{"compound": "acid hydrolysis of the Si–N bond in the silicon nitride cluster model Si(NH₂)₂F-NHSiH₃ by H₃O⁺ in aqueous solution", "system": "extra explicit waters: 6, etchant: 1 M, mechanism: associative", "method": "ωB97M-V/SMD//B3LYP-D4", "remark": "this method missed its lab check", "Gibbs energy of the product complex relative to the separated reactants (25 °C) [kJ/mol]": -101.9}
{"compound": "the aqueous cleavage of the In-As bond of InCl2(H2O)-AsH2 (a cluster model of InAs) by HBr", "system": "3 further explicit waters, etchant at 1 mol/L, its parts already together, a path on which the metal first binds the new group", "method": "r²SCAN-D4/SMD//B3LYP-D4", "remark": "this method missed its lab check; includes the metal's uptake of water; the metal may hold too few waters", "Gibbs energy of the product complex relative to the separated reactants (25 °C) [kJ/mol]": -2.5}
{"compound": "wet-etch step in which aqueous OH⁻ cleaves the Si-Si dimer bond of SiH-Si on the H-capped nine-atom Si(100) cage representing silicon", "system": "extra explicit waters: 3, etchant: 1 M, mechanism: associative", "method": "ωB97M-V/C-PCM//B3LYP-D4", "remark": "this method missed its lab check", "Gibbs energy of the product complex relative to the separated reactants (25 °C) [kJ/mol]": -65.9}
{"compound": "the aqueous cleavage of the Ti-N bond of Ti(OH)3-NHTi(OH)3 (a cluster model of the oxidised surface of a nitride of Ti) by HF2⁻ with NH4⁺", "system": "3 further explicit waters, etchant at 1 mol/L, its parts already together, a path on which the metal first binds the new group", "method": "LC-ωPBE-D3(BJ)/SMD//B3LYP-D4", "remark": "this method missed its lab check; includes the metal's uptake of water; the metal may hold too few waters; forms with a further bridge, which can be much lower, were left out", "Gibbs energy of the product complex relative to the separated reactants (25 °C) [kJ/mol]": -107.2}